Calculations on W on Ga's site with added H near the interface of amorphous Al2O3 on β-Ga2O3(-201) (2.3 Å from interface 1 on the β-Ga₂O₃ side) with HSE06 (remark: one site in one model; not checked against measurements) yield a binding energy (positive if bound) relative to a free H atom (charge 0 before and after) of 1.24 eV.
Calculations on an O atom (bonded to 3 In at 2.02 to 2.07 Å) in amorphous indium-zinc oxide (2:1 In:Zn) (sample 6, generated by quenching, no defect introduced) with HSE06 on r²SCAN geometries (remark: such values missed their lab check; a learned potential made the glass) yield a quadrupole coupling C_Q of ¹⁷O of 5.41 MHz.